ferroelectric o-phase (Pca21) ZrO2 (001) layer between two grounded Ti-terminated TiB2 (0001) contacts, MFM stack with abrupt interfaces, single-domain FE of 8 cation layers, AlB2-type TiB2 strained to the FE lattice, P counted from nonpolar cubic fluorite
functional: r2SCAN+rVV10
remark: not checked against measurements; the film became distorted at an interface
out-of-plane polarisation at the film centre normalised to the bulk value: 92 %

AlN, Mg dopant on an Al site paired with a Mg dopant on an Al site, charge +1, spin 3/2, about C1 symmetry, nucleus: N with 3 Al at 1.86 to 1.89 Å and 1 Mg at 2.01 Å, 3.18 Å from the atom with the most spin
functional: HSE06
a_iso(¹⁴N): 2.42 MHz
dipolar hyperfine coupling T of ¹⁴N (A∥ = A_iso + 2T): 3.39 MHz
¹⁴N NQCC: 1.35 MHz
electric field gradient asymmetry parameter: 0.25
N↑ − N↓ in the atom's Voronoi cell: 0.210 electrons
s contribution to the site's PAW-sphere spin magnetisation: 0.006 electrons

gas-phase protolysis Pt(CH3)CpCl2 + HCl → PtCpCl3 + CH4
functional: PW6B95-D3(BJ)//ωB97X-D3(BJ)
remark: the same calculation in ωB97M-V missed its lab check on activation energies
activation enthalpy at 298 K relative to the separated reactants on the singlet surface: 149.8 kJ mol⁻¹

amorphous In-Ga oxide (In:Ga = 1:2), O atom (bonded to 1 In and 3 Ga; 3.75 Å from the defect) at an O vacancy holding one H (charge +1; as H on metal; the missing O was bonded to 1 In and 2 Ga; nearest metals Ga at 1.9 Å, In at 2.3 Å, Ga at 2.5 Å, Ga at 2.8 Å and Ga at 3.5 Å)
functional: r²SCAN
remark: such values missed their lab check; a learned potential made the glass
C_Q(¹⁷O): 1.38 MHz
quadrupolar asymmetry parameter ηQ: 0.53

bare hexagonal La2O3(0001), O atom (bonded to Mo, and to La of the surface; one of 2 alike) of intact adsorbed MoO2Cl2, coverage 0.83 per nm²
functional: r2SCAN on r2SCAN+rVV10 geometries
ground-state partial charge on O from Bader analysis: -0.90 e

4H-SiC (P63mc), Si vacancy paired with an As dopant on a Si site, lowest-energy configuration for each charge state
functional: DD-r2SCAN
remark: the spin is unsure; not checked against measurements
relaxation volume of the defect with charge -1, electron chemical potential at the VBM: 4.9 Å³
relaxation volume of the defect with charge -1, electron chemical potential at the CBM: 4.5 Å³
formation energy shift per percent of tensile biaxial (001) strain, q = -1, at EF = EV: -82 meV/%
strain sensitivity of the defect formation energy under [100] uniaxial tensile stress, signed minimum over orientations (q = -1, Fermi level at VBM): -39 meV/%
max ∂E_form/∂ε for [100] uniaxial stress, tension positive, maximum taken over orientations, charge state q = -1, εF = VBM: -24 meV/%

MgO, Sc dopant on a Mg site paired with a B dopant on a Mg site, charge -1, spin 1/2, about Cs symmetry, nucleus: O with 5 Mg at 1.98 to 2.06 Å, 3.23 Å from the atom with the most spin
functional: DD-PBE0 on HSE06 geometries
isotropic ¹⁷O hyperfine constant A_iso: -12.8 MHz
axial component of the ¹⁷O hyperfine tensor, (A∥ − A_iso)/2: -2.06 MHz
¹⁷O nuclear quadrupole coupling e²Qq/h: 1.57 MHz
N↑ − N↓ in the atom's Voronoi cell: 0.019 electrons

alpha-Al2O3, Rh at an interstitial site, charge +1, spin 1, about S6 symmetry, nucleus: Rh with 6 O at 2.15 Å and 2 Al at 2.24 Å, part of the defect and with the most spin
functional: HSE06
remark: transition-metal guests' couplings missed their lab check; the orbital term is left out, and may be large
principal component of the ¹⁰³Rh A tensor smallest in absolute value: 68.5 MHz
second-largest-magnitude principal value of the ¹⁰³Rh hyperfine tensor: 68.5 MHz
¹⁰³Rh principal hyperfine coupling of largest magnitude: 77.7 MHz
core-polarization contribution to the ¹⁰³Rh Fermi-contact hyperfine term: 15.9 MHz

an extra Mn atom in organosilicate glass (SiCOH) with CH2 as a quarter of its bridges, mean over cells' lowest sites
functional: HSE06 on r2SCAN geometries
remark: not checked against measurements; the glass is a bond-switching model
(+1/+2) defect level above the top of the valence band: 2.63 eV
(0/+1) defect level above the top of the valence band: 2.91 eV

Zr/α-quartz SiO2(0001) (single adatom, bare siloxane-terminated surface)
functional: transition-state theory on rev-vdW-DF2 with r2SCAN+rVV10's prefactor
remark: the same calculation in r2SCAN+rVV10 missed its lab check on barriers
adatom hop rate per path along the second-easiest diffusion direction at 25 °C: 6.5e+08 s⁻¹
adatom hop rate per path along the second-easiest diffusion direction at 100 °C: 3.5e+09 s⁻¹
adatom hop rate per path along the second-easiest diffusion direction at 250 °C: 2.4e+10 s⁻¹
adatom hop rate per path along the second-easiest diffusion direction at 400 °C: 7.1e+10 s⁻¹

non-crystalline Ga-Zn oxide of metal composition Ga:Zn = 1:1, Zn atom (bonded to 3 O; 2.98 Å from the defect) at an O vacancy (charge +2; the missing O was bonded to 2 Ga and 1 Zn; nearest metals Ga at 3.0 Å, Zn at 3.0 Å, Ga at 3.0 Å, Ga at 3.0 Å and Ga at 3.7 Å)
functional: HSE06 on r2SCAN geometries
remark: such values missed their lab check; a learned potential made the glass; includes a lasting rearrangement of the glass
⁶⁷Zn quadrupolar coupling constant C_Q: 44.5 MHz

Ge, S on a lattice site paired with Al on a lattice site, at the measured lattice, charge 0, spin 1/2, about C3v symmetry, nucleus: Ge with 4 Ge at 2.45 to 2.46 Å, 2.45 Å from the atom with the most spin, mean of 6 alike
functional: DD-PBE0 on HSE06 geometries
remark: the cell is far too small for this state; sensitive to the k-mesh
N↑ − N↓ in the atom's Voronoi cell: 0.014 electrons

bilayer of a-Al2O3 on top of a-InGaZnO4, O vacancy with added 2 F (charge 0; 2.3 Å into the amorphous Al2O3 from the interface; nearest its centre are F at 1.0 Å, F at 1.3 Å and Al at 1.6 Å) in a stack
functional: PBEsol on HSE06 geometries
remark: atoms' shifts narrowly missed their lab check; one small model of the interface
defect-induced initial-state Al 2p core-level shift for one atom 4.5 Å from the defect center: -0.11 eV

Ti diffusion in bulk Cu
functional: r²SCAN
remark: this method missed its lab check
energy of Ti in the substitutional position above its ground-state configuration there: 0.00 eV
excess energy of the Ti_Cu–V_Cu defect complex over the most favorable Ti state there: 1.13 eV

beta-Ga2O3, O vacancy paired with an Al dopant on a Ga site, O site: 3-fold Ga coordination, mean distance 1.91 Å, Ga site: 6-fold O coordination, mean distance 2.00 Å, net moment 0 μB (q = +2) and 1 μB (q = +1), metastable geometry for q = +2
functional: DD-r2SCAN + one-dimensional multiphonon theory with HSE06 coupling
remark: one charge is never the lowest (negative U); the pair isn't bound at some charges; one vibration describes it poorly; from an extrapolated curve; other routes probably dominate; near or past the s-wave limit, so it only shows fast capture; such values missed their lab check badly, and real capture can be far faster
direct MPE electron capture cross section at 300 K (initial charge +2): 1.2e-12 cm²

La interstitial in a-GeO2, q = +1, mean over supercells
functional: r2SCAN+rVV10 on r2SCAN geometries
remark: not checked against measurements; a learned potential made the glass; a lower path may be missing; charge or spin leaves the guest in some cells
Em for migration 10 Å away from the lowest-energy site: 3.16 eV

(0001) surface of β-Si3N4 terminated by NH2 (6.0 nm⁻²) and NH (6.0 nm⁻²), etch step (*N)2SiF2 + CHF3(g) → (*N)SiF3 + *N(CHF2) (CHF3 breaking the Si-N back bond; once the site has reacted with 1 HF; the site also has a dative bond to *NH2), A_cell = 1.50 nm²
functional: r2SCAN+rVV10
zero-point energy term ΔZPE in the reaction barrier from the adsorbed state: -0.05 eV
zero-point energy difference, transition state minus isolated reactants: -0.03 eV
ZPE(adsorbed reactant state) − ZPE(separated reactants): 0.02 eV
ZPE correction to the reaction energy (separated reactants → product): 0.06 eV

aminated (001)-oriented monoclinic HfO2 with surface densities of 3.8 nm⁻² for bridging NH2 and 3.8 nm⁻² for bridging OH, surface Hf atom (bonded to 5 O and N, and to F of the adsorbate; 1.3 Å below the adsorbate-free surface's top heavy atom) beside reacted F2 (split into F (on N) and F (on Hf)), adsorbate coverage of 0.95 per nm²
functional: PBEsol ΔSCF on r2SCAN+rVV10 geometries
remark: its lab check passed, but had no case like this; the surface is metastable, as it has a lower form; other products may be lower; less sure for a transition metal in a compound
Hf 4f7/2 binding energy shift relative to the substrate peak: 0.08 eV

TaTiN2 (I41/amd), In hopping between interstitial positions, ordered alloy
functional: r²SCAN
remark: not checked against measurements
Em along [100]: 1.98 eV
migration barrier in all three dimensions: 2.33 eV
solution energy at the highest saddle point, relative to bulk In: 14.13 eV
true interstitial energy above the ground-state configuration on a host lattice site: 0.63 eV
migration barrier for purely interstitial diffusion, without occupying a host lattice site: 1.87 eV

clean (111) surface of iridium, band of the symmetric C-H stretch of CH3 bonded to N (5 modes per cell) at the reacting site after the step Ti(NMe2)4 → Ti(NMe2)3* + NMe2*, 1.0 nm² per periodic cell
functional: r2SCAN+rVV10
remark: such values missed their lab check in r2SCAN+rVV10; the product may have lower forms
harmonic vibrational frequency (intensity-weighted average): 2924 1/cm
anharmonic wavenumber ν̃_anh (Morse approximation): 2790 1/cm
harmonic wavenumber after deuteration (H → D): 2099 1/cm

WC (P-6m2), vacancy-mediated Bi diffusion, substituting for C, as a complex with a vacant C site
functional: optB86b-vdW on r2SCAN geometries
remark: the same calculation in r2SCAN missed its lab check
activation energy for diffusion with a frozen-in vacancy concentration: 3.72 eV

aqueous-phase oxidation of SiH2(GeH3)-GeH3 (a model cluster for SiGe) with HOCl at the Si-Ge bond, 3 additional explicit waters, etchant concentration 1 mol L⁻¹, via a stepwise oxidation mechanism, not the lowest route located
functional: ωB97M-V/C-PCM//B3LYP-D4
remark: this method missed its lab check; only the oxidant's O transfer was searched, and its Cl transfer may be much faster; ωB97M-V's barriers for Ge and SiGe are far above those from measured etch rates
ΔG‡ at 25 °C (maximum rise in G from the reactants or any prior minimum): 121.4 kJ mol⁻¹

Al(Me-amd)(N(CH3)2)2 on the mixed Al/Sc termination of Al3Sc(111), Me-amd: N,N'-dimethylacetamidinate
functional: optB88-vdW//rev-vdW-DF2
remark: the same calculation in rev-vdW-DF2 missed its lab check on binding energies
harmonic Gibbs free energy of adsorption at 10 Pa and 200 °C: -0.25 eV
harmonic Gibbs free energy of adsorption at 10 Pa and 300 °C: 0.09 eV

MgZnO2 (Pmc21), Sn on Zn's site, an ordered alloy
functional: HSE06
remark: a charge may not be stable
zero-phonon transition energy for hole capture by the q = +1 defect: 2.86 eV
reorganization energy for hole capture by the q = +1 defect: 0.98 eV
mean energy of the phonons coupled to hole capture by a centre of charge +1: 72 meV
Huang–Rhys factor (lower bound) for hole capture in the +1 charge state: 13.6
classical activation energy for non-radiative capture of a hole by the defect with charge +1: 0.90 eV
PL peak position for radiative hole capture by the +1 charge state: 1.88 eV

Hf(NEtMe)4 adsorbed on hydroxylated bixbyite In2O3(111), with 3.4 bridging OH per nm², coverage 0.56 per nm², reacted: HfC12H33N4 (with H from the surface, on O)
functional: HSE06-D3//r2SCAN+rVV10
remark: not checked against measurements; other products may be lower
E_ads for reactive adsorption from the gas phase (negative if exothermic): -2.30 eV

clean (0001) surface of ruthenium, band of the antisymmetric W-F stretch of F bonded to Ru and W (the lower in wavenumber of 2 such; one mode per cell) at the reacting site after the step WF6 → WF5* + F*, 1.0 nm² per periodic cell
functional: GGA-PBEsol
remark: such values missed their lab check in r2SCAN+rVV10; the product may have lower forms
harm. freq.: 402 1/cm

ferroelectric o-phase (Pca21) Hf0.5Zr0.5O2 (001) layer between two grounded O-terminated RuO2 (100) contacts, 8 cation planes thick, ordered alloy, rutile RuO2 strained to fit the film, abrupt single-domain model, polarization counted from cubic fluorite, with 1/2 N added for each outermost cation at its top interface, polarized away from the top interface, at the interface that the polarization points toward
functional: r2SCAN+rVV10
remark: not checked against measurements; the film reconstructed here
density of atomic contacts across the interface between film-side O and electrode-side Ru: 7.6 per nm²
length of the shortest contact between oxygen in the film and ruthenium in the electrode: 1.85 Å
average O–Ru contact length (O in the film, Ru in the electrode): 2.01 Å
density of atomic contacts across the interface between film-side Zr and electrode-side O: 6.3 per nm²
length of the shortest contact between zirconium in the film and oxygen in the electrode: 2.03 Å
average Zr–O contact length (Zr in the film, O in the electrode): 2.19 Å

O-site vacancy in amorphous quaternary In–Ga–Zn–O, In:Ga:Zn = 2:1:3, O coordination 2 In + 2 Zn, mean of 4 sites
functional: HSE06
remark: a learned potential made the glass; not checked against measurements; the RPA puts such levels lower in energy; leaves out sites that trap nothing; some of its traps are shallow in r2SCAN, and may ionise in a larger cell
(0/+2) defect level below the bottom of the conduction band: -0.02 eV

amorphous multicomponent oxide with In, Ga and Zn cations in a mole ratio of 1:3:2, Zn atom (neighbours O at 1.95, 1.97 and 2.01 Å; H at 1.72 Å; nearest metal Zn at 2.89 Å; 1.7 Å from the defect) at an O vacancy holding two H (charge 0; as two H on metals; the missing O was bonded to 1 Ga and 3 Zn; nearest metals Zn at 1.7 Å, Zn at 2.0 Å, Ga at 2.3 Å, Zn at 2.9 Å and Ga at 3.2 Å)
functional: HSE06 ΔSCF on r2SCAN geometries
remark: not checked against measurements; a learned potential made the glass
Zn 2p BE shift vs. mean Zn BE of the defect-free film: 0.21 eV

bare monoclinic ZrO2(-111), ordered monolayer of the carboxylic acid C13H23F3O2 (R-COOH → RCOO* + H*, R = 12,12,12-trifluorododecyl, H* on a surface anion), 2.25 molecules per nm², 1 per cell
functional: r2SCAN+rVV10 on rev-vdW-DF2 geometries
remark: not checked against measurements
ΔE_rxn per molecule (vs uncoated surface + gas, negative if favourable): -3.53 eV

the reaction MoN(CO)2* → Mo(CO)2* + N* on Mo/N-terminated β-Mo2N(001)
functional: harmonic transition-state theory on rev-vdW-DF2
remark: this method missed its lab check on barriers; the surface itself rearranges
300 °C reverse rate constant per site at unit coverages, log10(k/s⁻¹): 1.5

YAl3 (P63/mmc), Al excess of 0.2 at.%
functional: PBEsol + transition-state theory with r2SCAN vibrations
remark: the same calculation in r2SCAN missed its lab check on diffusion in compounds; a lower path may exist
common logarithm of the c-axis net-transport diffusivity (not the tracer value) of whole formula units in cm²/s at 100 °C: -48.0
common logarithm of the c-axis net-transport diffusivity (not the tracer value) of whole formula units in cm²/s at 300 °C: -31.6
common logarithm of the c-axis net-transport diffusivity (not the tracer value) of whole formula units in cm²/s at 400 °C: -27.1